Simulation summary

| crystal | system | functional | remark | result |
|---|---|---|---|---|
| amorphous ternary oxide containing gallium and zinc in a mole ratio of 5 to 1 | O atom (bonded to 3 Ga; 3.15 Å from the defect) at interstitial H (charge +1; as a hydroxyl; nearest metals Ga at 2.3 Å, Ga at 2.4 Å, Ga at 2.7 Å, Ga at 2.9 Å and Ga at 3.0 Å) | HSE06 on r²SCAN geometries | such values missed their lab check; a learned potential made the glass | quadrupole coupling C_Q of ¹⁷O 5.33 MHz |
| amorphous 1:2:1 indium-gallium-zinc oxide | O atom (bonded to 2 Ga and 1 Zn; 3.72 Å from the defect) at an O vacancy with two H 2.2 and 4.7 Å away (charge +2; as one H on metal and a hydroxyl; the missing O was bonded to 2 In, 1 Ga and 1 Zn; the metals nearest to the vacant site are Zn at 2.0 Å, Ga at 2.1 Å, In at 2.5 Å, In at 2.9 Å and Ga at 3.2 Å) | r2SCAN | such values missed their lab check; a learned potential made the glass | quadrupole coupling C_Q of ¹⁷O 5.49 MHz; field-gradient asymmetry η 0.52 |
| amorphous ternary oxide containing indium and zinc in a mole ratio of 5 to 1 | O atom (bonded to 3 In and 1 Zn at 2.10 to 2.12 Å), no defects, quench #5 | r²SCAN with semicore states | such values missed their lab check; a learned potential made the glass | quadrupole coupling C_Q of ¹⁷O -1.92 MHz |
| amorphous In-Ga-Zn oxide (In:Ga:Zn = 3:1:1) | O atom (bonded to 3 In and 1 Zn at 1.91 to 2.46 Å), defect-free, quenched sample 6 | LAK on r²SCAN geometries | such values missed their lab check; a learned potential made the glass; the sign means little, as η is near 1 | quadrupole coupling C_Q of ¹⁷O 2.93 MHz |
| amorphous ternary oxide containing indium and zinc in a mole ratio of 1 to 5 | O atom (bonded to 1 In and 3 Zn at 1.98 to 2.15 Å), no defects, quench #3 | r²SCAN with semicore states | such values missed their lab check; a learned potential made the glass | quadrupole coupling C_Q of ¹⁷O 2.45 MHz |
| amorphous ternary oxide containing indium and gallium in a mole ratio of 3 to 1 | O atom (bonded to 3 In; 3.67 Å from the defect) at an O vacancy (charge +2; the missing O was bonded to 3 In and 1 Ga; nearest metals Ga at 2.0 Å, In at 2.3 Å, In at 2.7 Å, In at 2.8 Å and In at 3.1 Å) | r2SCAN | such values missed their lab check; a learned potential made the glass | quadrupole coupling C_Q of ¹⁷O 5.55 MHz; field-gradient asymmetry η 0.20 |
| amorphous 1:3:6 indium-gallium-zinc oxide | O atom (bonded to 2 Ga and 1 Zn; 2.88 Å from the defect) at an O vacancy holding one H (charge -1; as H on metal; the missing O was bonded to 1 In, 1 Ga and 2 Zn; nearest metals Zn at 1.6 Å, Zn at 1.8 Å, Ga at 2.2 Å, In at 2.3 Å and Zn at 2.6 Å) | LAK on r²SCAN geometries | such values missed their lab check; a learned potential made the glass; it may ionize in a larger cell; metals trap two of the electrons, and in HSE06 such forms are almost never as stable as charge +1 | quadrupole coupling C_Q of ¹⁷O 4.48 MHz |
| amorphous 1:4:1 indium-gallium-zinc oxide | O atom (bonded to 3 Ga; 2.85 Å from the defect) at an O vacancy (charge 0; the missing O was bonded to 2 Ga and 1 Zn; nearest metals Zn at 1.3 Å, Ga at 1.5 Å, Ga at 2.9 Å, Ga at 3.2 Å and Ga at 3.3 Å) | r2SCAN | such values missed their lab check; a learned potential made the glass | quadrupole coupling C_Q of ¹⁷O 5.96 MHz; field-gradient asymmetry η 0.59 |
| amorphous ternary oxide containing indium and zinc in a mole ratio of 1 to 1 | O atom (bonded to 2 In and 2 Zn at 1.98 to 2.31 Å), no defects, quench #5 | r²SCAN with semicore states | such values missed their lab check; a learned potential made the glass | quadrupole coupling C_Q of ¹⁷O 1.71 MHz |
| amorphous ternary oxide containing indium and zinc in a mole ratio of 2 to 1 | O atom (bonded to 2 In and 2 Zn at 1.93 to 2.42 Å), no defects, quench #6 | r²SCAN with semicore states | such values missed their lab check; a learned potential made the glass | quadrupole coupling C_Q of ¹⁷O 5.73 MHz |
| amorphous ternary oxide containing gallium and zinc in a mole ratio of 1 to 1 | O atom (of a hydroxyl; neighbours Zn at 1.88 Å (which has 4 O), Zn at 1.98 Å (4 O); H at 0.986 Å; 0.99 Å from the defect) at interstitial H (charge -1; as a hydroxyl; nearest metals Zn at 2.2 Å, Zn at 2.4 Å, Ga at 2.5 Å, Ga at 3.0 Å and Ga at 3.0 Å) | HSE06 on r²SCAN geometries | such values missed their lab check; a learned potential made the glass; metals trap two of the electrons; includes a lasting rearrangement of the glass | quadrupole coupling C_Q of ¹⁷O 6.86 MHz; field-gradient asymmetry η 0.29 |
| amorphous 5:1:6 indium-gallium-zinc oxide | O atom (bonded to 1 In and 2 Zn; to 1 In, 1 Ga and 2 Zn without the defect; 3.86 Å from the defect) at interstitial H (charge +1; as a hydroxyl; nearest metals In at 2.6 Å, Zn at 2.7 Å, In at 2.8 Å, In at 2.8 Å and Ga at 2.9 Å) | r2SCAN | such values missed their lab check; a learned potential made the glass | quadrupole coupling C_Q of ¹⁷O 5.29 MHz; field-gradient asymmetry η 0.44 |
| amorphous 2:3:1 indium-gallium-zinc oxide | O atom (of a hydroxyl; neighbours Ga at 1.97 Å (which has 5 O), Ga at 1.97 Å (5 O); H at 0.974 Å; 0.97 Å from the defect) at interstitial H (charge +1; as a hydroxyl; nearest metals Ga at 2.4 Å, Ga at 2.5 Å, Ga at 2.9 Å, Ga at 2.9 Å and In at 3.4 Å) | r2SCAN | such values missed their lab check; a learned potential made the glass | quadrupole coupling C_Q of ¹⁷O -5.98 MHz; field-gradient asymmetry η 0.77 |
| amorphous In-Zn oxide (In:Zn = 1:2) | O atom (bonded to 1 In and 3 Zn at 1.98 to 2.18 Å), defect-free, quenched sample 3 | r²SCAN with semicore states | such values missed their lab check; a learned potential made the glass | quadrupole coupling C_Q of ¹⁷O -2.16 MHz |
| amorphous 2:1:3 indium-gallium-zinc oxide | O atom (bonded to 2 In and 1 Ga; to 3 In and 1 Ga without the defect; 3.93 Å from the defect) at an O vacancy holding one H (charge -1; as H on metal; the missing O was bonded to 2 In, 1 Ga and 1 Zn; nearest metals In at 2.0 Å, In at 2.2 Å, Zn at 2.5 Å, Ga at 3.0 Å and Zn at 3.1 Å) | LAK on r²SCAN geometries | such values missed their lab check; a learned potential made the glass; metals trap two of the electrons, and in HSE06 such forms are almost never as stable as charge +1 | quadrupole coupling C_Q of ¹⁷O 3.74 MHz |
| amorphous ternary oxide containing indium and gallium in a mole ratio of 1 to 2 | O atom (bonded to 2 In and 2 Ga; to 2 In and 1 Ga without the defect; 3.67 Å from the defect) at interstitial H (charge -1; as a hydroxyl; nearest metals Ga at 2.5 Å, In at 2.7 Å, Ga at 2.8 Å, Ga at 3.0 Å and In at 3.1 Å) | LAK on r²SCAN geometries | such values missed their lab check; a learned potential made the glass; metals trap two of the electrons, and in HSE06 such forms are almost never as stable as charge +1 | quadrupole coupling C_Q of ¹⁷O -3.34 MHz |
| amorphous In-Ga-Zn oxide (In:Ga:Zn = 2:1:2) | O atom (bonded to 2 In and 2 Zn; to 2 In and 1 Zn without the defect; 3.84 Å from the defect) at interstitial H (charge -1; as H on metal; nearest metals In at 1.8 Å, Zn at 1.9 Å, Ga at 2.7 Å, Zn at 2.8 Å and In at 3.6 Å) | LAK on r²SCAN geometries | such values missed their lab check; a learned potential made the glass; usually not the lowest form at this charge; includes a lasting rearrangement of the glass | quadrupole coupling C_Q of ¹⁷O 3.00 MHz |
| amorphous ternary oxide containing indium and gallium in a mole ratio of 1 to 5 | O atom (bonded to 3 Ga; to 2 Ga without the defect; 3.96 Å from the defect) at interstitial H (charge +1; as a hydroxyl; nearest metals Ga at 2.4 Å, Ga at 2.5 Å, Ga at 2.9 Å, In at 3.0 Å and Ga at 3.1 Å) | r2SCAN | such values missed their lab check; a learned potential made the glass; includes a lasting rearrangement of the glass | quadrupole coupling C_Q of ¹⁷O 5.36 MHz; field-gradient asymmetry η 0.35 |
| amorphous ternary oxide containing indium and gallium in a mole ratio of 1 to 1 | O atom (bonded to 1 In and 2 Ga; 2.51 Å from the defect) at interstitial H (charge +1; as a hydroxyl; nearest metals In at 2.5 Å, Ga at 2.5 Å, Ga at 2.7 Å, Ga at 3.1 Å and Ga at 3.1 Å) | HSE06 on r²SCAN geometries | such values missed their lab check; a learned potential made the glass; includes a lasting rearrangement of the glass | quadrupole coupling C_Q of ¹⁷O 4.16 MHz |
| amorphous ternary oxide containing gallium and zinc in a mole ratio of 1 to 5 | O atom (bonded to 3 Zn at 1.92 to 1.98 Å), no defects, quench #7 | r²SCAN with semicore states | such values missed their lab check; a learned potential made the glass | quadrupole coupling C_Q of ¹⁷O 3.63 MHz |
| amorphous-phase Ga2O3 | O atom (bonded to 3 Ga; 2.68 Å from the defect) (the higher in coupling of 2 such) at an O vacancy with one H 2.5 Å away (charge -1; as H on metal; the missing O was bonded to 3 Ga; the metals nearest to the vacant site are Ga at 1.1 Å, Ga at 1.6 Å, Ga at 2.5 Å, Ga at 3.1 Å and Ga at 3.4 Å) | LAK on r²SCAN geometries | such values missed their lab check; a learned potential made the glass; metals trap two of the electrons | quadrupole coupling C_Q of ¹⁷O 5.15 MHz |
| amorphous 1:1:4 indium-gallium-zinc oxide | O atom (bonded to 1 Ga and 2 Zn; 3.03 Å from the defect) at an O vacancy (charge 0; the missing O was bonded to 1 In and 2 Zn; nearest metals Zn at 1.6 Å, Zn at 1.7 Å, In at 1.8 Å, Zn at 2.8 Å and In at 3.0 Å) | LAK on r²SCAN geometries | such values missed their lab check; a learned potential made the glass | quadrupole coupling C_Q of ¹⁷O 4.06 MHz |
| amorphous 1:3:2 indium-gallium-zinc oxide | O atom (bonded to 1 In, 2 Ga and 1 Zn; 2.69 Å from the defect) at an O vacancy holding one H (charge +1; as H on metal; the missing O was bonded to 1 Ga and 3 Zn; nearest metals Zn at 1.9 Å, Zn at 1.9 Å, Ga at 2.4 Å, Zn at 3.0 Å and Ga at 3.4 Å) | r2SCAN | such values missed their lab check; a learned potential made the glass; the sign means little, as η is near 1 | quadrupole coupling C_Q of ¹⁷O 2.96 MHz; field-gradient asymmetry η 0.95 |
| amorphous-phase InGaZnO4 | O atom (bonded to 1 Ga and 2 Zn; to 2 Ga and 2 Zn without the defect; 2.00 Å from the defect) at an O vacancy with one H 2.3 Å away (charge +1; as H on metal; the missing O was bonded to 1 In, 1 Ga and 2 Zn; the metals nearest to the vacant site are Ga at 2.0 Å, Zn at 2.2 Å, Zn at 2.4 Å, In at 3.0 Å and Ga at 3.1 Å) | HSE06 on r²SCAN geometries | such values missed their lab check; a learned potential made the glass | quadrupole coupling C_Q of ¹⁷O 5.43 MHz |